DFT results

Cl-Si(111) with one Si-Cl bond on each topmost Si atom, recoil ejection of Cl from the surface, 6.139 eV recoil of the topmost Cl atom (1 Cl-Si bond to the surface) at 50° to the outward normal, random open azimuth, 1.15 nm² supercell, 0 K, one trajectory
functional: r²SCAN molecular dynamics
peak restoring force on Cl: 2.64 eV/Å
height of the Cl atom above its initial position when the force peaks: 0.43 Å
ejection angle from the surface normal as the Cl clears the surface: 43 °
lateral KE of the ejected Cl as it comes clear: 0.42 eV
Ek(slab) when the Cl gets clear of the surface: 0.74 eV
displacement of the most displaced slab atom as the chlorine atom clears the surface: 0.65 Å